Computed values

Nb-Ru-Pd compound Nb6RuPd (Pm-3, no. 200), wavelength: 633, thickness: 10
functional: r2SCAN, from the optical spectrum
Drude plasma frequency: 3.74 eV

Mo5Si3 (P63/mcm)
functional: r2SCAN, from the optical spectrum
Drude plasma frequency: 3.31 eV

yttrium bismuth telluride YBiTe6 (Amm2, no. 38)
functional: r2SCAN+rVV10, from the optical spectrum
Drude plasma frequency: 6.16 eV

Li-Sn-Bi compound Li2SnBi (Fm-3m, no. 225)
functional: r2SCAN+rVV10, from the optical spectrum
Drude plasma frequency: 9.15 eV

Sr-Mg-Ag compound SrMg2Ag (Cmcm, no. 63), wavelength: 300, thickness: 10
functional: PBE, from the optical spectrum
Drude plasma frequency: 4.42 eV

yttrium iridium bromide Y2IrBr2 (P63/mmc, no. 194)
functional: r2SCAN, from the optical spectrum
Drude plasma frequency: 2.55 eV

Mg-Pt-Sn compound MgPtSn (R-3m, no. 166)
functional: r2SCAN, from the optical spectrum
Drude plasma frequency: 5.87 eV

Ca2NbON2 (P-3m1, no. 164)
functional: r2SCAN+rVV10, from the optical spectrum
Drude plasma frequency: 3.59 eV

WOClF (Immm, no. 71)
functional: r2SCAN+rVV10, from the optical spectrum
Drude plasma frequency: 3.86 eV

calcium platinum zinc germanide CaPtZn2Ge (I4mm, no. 107)
functional: r2SCAN, from the optical spectrum
Drude plasma frequency: 5.64 eV

Sr-Zn-In compound SrZnIn (P63/mmc, no. 194)
functional: r2SCAN, from the optical spectrum
Drude plasma frequency: 4.82 eV

Pd2GaSb (P-6m2), wavelength: 633, thickness: 10
functional: r2SCAN, from the optical spectrum
Drude plasma frequency: 6.96 eV